Crystal  Space group  Functional  Result  measured
monoclinic gallium telluride  No. 12  r2SCAN+rVV10  mass per unit volume 5.38 g cm⁻³; energy relative to the most stable decomposition products -87 meV atom⁻¹; cohesive energy 3.18 eV/atom  density 5.44 g/cm³ (monoclinic)
CsLaSe2  No. 166  r2SCAN  theoretical band-gap energy 2.55 eV  -